compound & symmetry & method & result & experiment \\
\hline
orthorhombic ordered ScSI0.5Br0.5 & Pmm2 & r2SCAN with spin–orbit coupling & valence spin splitting 0.00 meV; conduction spin splitting 4 meV & - \\
protoenstatite (MgSiO3) & - & HSE06 & theoretical band gap 6.63 eV & MgSiO3 (enstatite, Pbca): band gap = 8.8 eV (300 K, normal-incidence specular reflectance) \\
trigonal K3Li2HgF8 & P-3m1 & r2SCAN & nearest neighbours (Li–F) 1.73 Å; nearest neighbours (Hg–F) 2.18 Å; nearest neighbours (K–F) 2.44 Å & - \\
monoclinic Tl3OF & P21/m & r2SCAN+rVV10 & electrons per atom (filled shells, F 2p) 5.6; band centre from the valence band top (filled shells, F 2p) -4.49 eV & - \\